Simulation summary

Q: What does r²SCAN give for Ba3AuSi2 [P21/c]?
A: The mean atoms-in-molecules (AIM) charge on Ba is 1.10 e, the mean atoms-in-molecules (AIM) charge on Au is -1.33 e and the mean atoms-in-molecules (AIM) charge on Si is -0.99 e.

Task: estimate the r2SCAN+U result for Cs2HgPuBr6 [Pmmn].
Answer: mean atoms-in-molecules (AIM) charge on Cs 0.89 e, mean atoms-in-molecules (AIM) charge on Hg 0.06 e, mean atoms-in-molecules (AIM) charge on Pu 2.08 e and mean atoms-in-molecules (AIM) charge on Br -0.65 e

Q: What does r²SCAN give for LaPtAg [Pnma]?
A: The mean atoms-in-molecules (AIM) charge on La is 1.56 e, the mean atoms-in-molecules (AIM) charge on Pt is -1.29 e and the mean atoms-in-molecules (AIM) charge on Ag is -0.27 e.

Q: What does r²SCAN give for Ca2OClF [C2/m]?
A: The mean atoms-in-molecules (AIM) charge on Ca is 1.59 e, the mean atoms-in-molecules (AIM) charge on O is -1.47 e, the mean atoms-in-molecules (AIM) charge on Cl is -0.84 e and the mean atoms-in-molecules (AIM) charge on F is -0.86 e.

Task: estimate the r²SCAN result for Zr4InC2Se [P-6m2].
Answer: mean atoms-in-molecules (AIM) charge on Zr 1.68 e, mean atoms-in-molecules (AIM) charge on In -0.96 e, mean atoms-in-molecules (AIM) charge on C -2.24 e and mean atoms-in-molecules (AIM) charge on Se -1.30 e

Q: What does r²SCAN give for Ca10O(PO4)6 [P-6]?
A: The mean atoms-in-molecules (AIM) charge on Ca is 1.65 e, the mean atoms-in-molecules (AIM) charge on P is 3.87 e and the mean atoms-in-molecules (AIM) charge on O is -1.59 e.

Task: estimate the r²SCAN result for Ti10CuSn6 [P-31m].
Answer: mean atoms-in-molecules (AIM) charge on Ti 1.08 e, mean atoms-in-molecules (AIM) charge on Cu -1.29 e and mean atoms-in-molecules (AIM) charge on Sn -1.59 e

Task: estimate the r²SCAN result for MgCo2Ga3 [Cmcm].
Answer: mean atoms-in-molecules (AIM) charge on Mg 1.51 e, mean atoms-in-molecules (AIM) charge on Co -0.83 e and mean atoms-in-molecules (AIM) charge on Ga 0.05 e

Task: estimate the r²SCAN result for Mg2RhZn3 [R-3m].
Answer: mean atoms-in-molecules (AIM) charge on Mg 1.56 e, mean atoms-in-molecules (AIM) charge on Rh -1.84 e and mean atoms-in-molecules (AIM) charge on Zn -0.43 e

Q: What does r2SCAN+rVV10 give for RbCdAuSe2 [Cmme]?
A: The mean atoms-in-molecules (AIM) charge on Rb is 0.83 e, the mean atoms-in-molecules (AIM) charge on Cd is 0.78 e, the mean atoms-in-molecules (AIM) charge on Au is -0.11 e and the mean atoms-in-molecules (AIM) charge on Se is -0.75 e.

Task: estimate the r²SCAN result for GeSiON2 [P21].
Answer: mean atoms-in-molecules (AIM) charge on Ge 2.31 e, mean atoms-in-molecules (AIM) charge on Si 3.25 e, mean atoms-in-molecules (AIM) charge on O -1.51 e and mean atoms-in-molecules (AIM) charge on N -2.02 e

Task: estimate the r²SCAN result for Ag6Au5Zn [Immm].
Answer: mean atoms-in-molecules (AIM) charge on Ag 0.16 e, mean atoms-in-molecules (AIM) charge on Au -0.29 e and mean atoms-in-molecules (AIM) charge on Zn 0.51 e

Q: What does r²SCAN give for BaLaMgRuO6 [I-4]?
A: The mean atoms-in-molecules (AIM) charge on Ba is 1.57 e, the mean atoms-in-molecules (AIM) charge on La is 2.17 e, the mean atoms-in-molecules (AIM) charge on Mg is 1.76 e, the mean atoms-in-molecules (AIM) charge on Ru is 2.09 e and the mean atoms-in-molecules (AIM) charge on O is -1.26 e.

Task: estimate the r²SCAN result for La3RuSn [P-1].
Answer: mean atoms-in-molecules (AIM) charge on La 1.00 e, mean atoms-in-molecules (AIM) charge on Ru -1.43 e and mean atoms-in-molecules (AIM) charge on Sn -1.56 e

Task: estimate the r2SCAN+rVV10 result for Tl4BiF7 [C2/m].
Answer: mean atoms-in-molecules (AIM) charge on Tl 0.84 e, mean atoms-in-molecules (AIM) charge on Bi 2.23 e and mean atoms-in-molecules (AIM) charge on F -0.80 e

Q: What does r²SCAN give for Ce3Si2 [P4/mbm]?
A: The mean atoms-in-molecules (AIM) charge on Ce is 0.98 e and the mean atoms-in-molecules (AIM) charge on Si is -1.47 e.

Q: What does r²SCAN give for MgPt2Au [P4/mmm]?
A: The mean atoms-in-molecules (AIM) charge on Mg is 1.66 e, the mean atoms-in-molecules (AIM) charge on Pt is -0.61 e and the mean atoms-in-molecules (AIM) charge on Au is -0.43 e.

Q: What does r2SCAN+rVV10 give for CsK(OH)I [P21/m]?
A: The mean atoms-in-molecules (AIM) charge on Cs is 0.81 e, the mean atoms-in-molecules (AIM) charge on K is 0.84 e, the mean atoms-in-molecules (AIM) charge on O is -1.34 e, the mean atoms-in-molecules (AIM) charge on H is 0.50 e and the mean atoms-in-molecules (AIM) charge on I is -0.80 e.

Q: What does r²SCAN give for Fr3NaLi2(BO3)2 [P-1]?
A: The mean atoms-in-molecules (AIM) charge on Fr is 0.86 e, the mean atoms-in-molecules (AIM) charge on Na is 0.88 e, the mean atoms-in-molecules (AIM) charge on Li is 0.89 e, the mean atoms-in-molecules (AIM) charge on B is 2.36 e and the mean atoms-in-molecules (AIM) charge on O is -1.66 e.

Q: What does r²SCAN give for Ti4Mo2Al3C3 [C2/c]?
A: The mean atoms-in-molecules (AIM) charge on Ti is 1.43 e, the mean atoms-in-molecules (AIM) charge on Mo is 0.33 e, the mean atoms-in-molecules (AIM) charge on Al is -0.34 e and the mean atoms-in-molecules (AIM) charge on C is -1.80 e.

Task: estimate the r²SCAN result for Y2O3 [P21/m].
Answer: mean atoms-in-molecules (AIM) charge on Y 2.20 e and mean atoms-in-molecules (AIM) charge on O -1.47 e

Task: estimate the r2SCAN+rVV10 result for Rb2HgTeO4 [I-4].
Answer: mean atoms-in-molecules (AIM) charge on Rb 0.87 e, mean atoms-in-molecules (AIM) charge on Hg 0.03 e, mean atoms-in-molecules (AIM) charge on Te 3.10 e and mean atoms-in-molecules (AIM) charge on O -1.22 e

Task: estimate the r²SCAN result for Ba2SrIn [I-4].
Answer: mean atoms-in-molecules (AIM) charge on Ba 0.80 e, mean atoms-in-molecules (AIM) charge on Sr 0.84 e and mean atoms-in-molecules (AIM) charge on In -2.44 e

Task: estimate the r²SCAN result for LaNb4S8 [C2/m].
Answer: mean atoms-in-molecules (AIM) charge on La 1.98 e, mean atoms-in-molecules (AIM) charge on Nb 1.62 e and mean atoms-in-molecules (AIM) charge on S -1.06 e